Simulation summary

- Ti3MoAl2 [Cmmm], on the lattice of Ti3MoGa2: r²SCAN Debye temperature derived from elastic moduli 474.6 K
- TiGeO4 [Cmmm], in the SnGeO4 lattice: GGA-PBEsol Debye temperature derived from elastic moduli 694.0 K
- HfZn [P4/nmm]: GGA-PBEsol Debye temperature derived from elastic moduli 282.3 K
- InAl5PSb5 [P3m1]: r²SCAN Debye temperature derived from elastic moduli 291.4 K
- Ta4V3CrFe4 [P2/m]: GGA-PBEsol Debye temperature derived from elastic moduli 389.8 K
- W2Ru5Ir [Amm2]: HSE06 Debye temperature derived from elastic moduli 507.7 K
- Sc2SbSe [R-3m]: GGA-PBEsol Debye temperature derived from elastic moduli 341.4 K
- Ta2PtSi2 [Immm], on the lattice of Zr2PtSi2: GGA-PBEsol Debye temperature derived from elastic moduli 306.8 K
- Cd4MgSTe4 [R3m]: GGA-PBEsol Debye temperature derived from elastic moduli 170.1 K
- lithium ytterbium sulfide (LiYbS2) [R-3m]: GGA-PBEsol Debye temperature derived from elastic moduli 321.4 K
- RbAg2TlSe2 [P-3m1]: r²SCAN Debye temperature derived from elastic moduli 172.2 K
- Nb6AgAu3 [Amm2]: r²SCAN Debye temperature derived from elastic moduli 294.5 K
- OsGa2 [Fddd]: r²SCAN Debye temperature derived from elastic moduli 396.2 K
- La4Au3Pb [Pmm2], in the La4Au3Ge lattice: GGA-PBEsol Debye temperature derived from elastic moduli 119.1 K
- Mg4La2PtLi [Amm2]: GGA-PBEsol Debye temperature derived from elastic moduli 242.0 K
- YCdAsO [P4/nmm], in the YZnAsO lattice: GGA-PBEsol Debye temperature derived from elastic moduli 359.9 K
- Mg2CdHgSe4 [I-42m]: r²SCAN Debye temperature derived from elastic moduli 196.4 K
- Pd2CuIn [P4/mmm]: HSE06 Debye temperature derived from elastic moduli 306.7 K
- Sc4SnAsTe2 [P2/m], in the Sc4GeAsTe2 lattice: GGA-PBEsol Debye temperature derived from elastic moduli 330.3 K
- Y2ReRu2 [Immm]: HSE06 Debye temperature derived from elastic moduli 269.3 K
- L12 MnPt3 [Pm-3m]: GGA-PBEsol Debye temperature derived from elastic moduli 326.5 K
- KTlCdSnS4 [I222]: r²SCAN Debye temperature derived from elastic moduli 194.4 K
- CsKCdPb [Ama2]: GGA-PBEsol Debye temperature derived from elastic moduli 103.2 K
- Ti2VMoC4 [C2/m]: GGA-PBEsol Debye temperature derived from elastic moduli 910.4 K